DFT-r2SCAN run on CaCu5-type SrPt₅, (20-21) slab finished: E_vac − EF = 4.25 eV
r²SCAN+rVV10 run on La₃In₄Ge (I4/mcm), (100) slab finished: E_vac − EF = 3.58 eV
DFT-r2SCAN run on HfTaC (Pnma), (011) slab finished: E_vac − EF = 3.49 eV
r²SCAN+rVV10 run on Pd₂BiSb (P-6m2), (11-20) slab finished: E_vac − EF = 4.60 eV